First-principles data

interstitial O in amorphous In-Ga-Zn-O with an In:Ga:Zn atomic ratio of 4:2:3 (at a site where it rests at charge 0 as a peroxide ion, with O bonded to Zn at 1.91 Å, Zn at 2.05 Å, and O bonded to In at 2.13 Å, In at 2.28 Å, In at 2.52 Å, Fermi level at the conduction band minimum, against ½O2) was studied in HSE06 (relaxed in HSE06) (remark: a learned potential made the glass; not checked against measurements, and a related check on crystals missed; one site in one model), where its formation energy at charge 0 equals 0.70 eV, its formation energy at charge -1 equals 1.15 eV and its formation energy at charge -2 equals 0.07 eV.